Calculated properties

Calculations on a neutral Ni antisite on the Zn site in hexagonal Zn$_3$Ni$_2$Zr (P6/mmm, No. 191) (36-atom cell, from the pure elements) with HSE06 (remark: doubtful: it includes the strain energy of another functional's geometry) yield a formation energy of 0.31 eV.
Calculations on trigonal PtTiSnSe$_6$ (P312, No. 149) with LDA+SOC yield a calculated band gap of 0.00 eV.
Calculations on a tetragonal Al$_3$CoRhIr(110) slab (P4mm, No. 99) (6.2 Å film) with r2SCAN+rVV10 yield a surface energy of 2.48 J/m².
With PBEsol, we obtain for a tetragonal Sn$_2$Co$_2$Ca(101) slab (I4/mmm, No. 139) (3.9 Å film) a work function of 4.39 eV.
With AM05, we obtain for cubic IrAsSe (P2$_1$3, No. 198) a calculated band gap of 1.35 eV.
With HSE06, we obtain for a neutral interstitial H atom in tetragonal BiZnCoLa$_2$ (P4/mmm, No. 123) (30-atom cell, from the pure elements) (remark: doubtful: it includes the strain energy of another functional's geometry) a formation energy of 0.40 eV.
With r²SCAN, we obtain for a substitutional Hf impurity at the Ca site (site 2 of 3) in breyite (CaSiO$_3$) (P$\bar{1}$, No. 2) (1 in 6) (remark: doubtful: the result may have an error that comes from the set-up or the analysis) a mean distance from the doped site to its 8 nearest neighbours of 2.507 Å.
Calculations on a tetragonal Cu$_4$Ni$_4$Pd(110) slab (I4/mmm, No. 139) (10.7 Å film) with MS-B86bl yield a density of states within about 0.2 eV of the Fermi level of 0.735 states/eV per atom, a spin polarisation near the Fermi level of -46.32 % and a largest spin moment on one atom of 0.898 μB.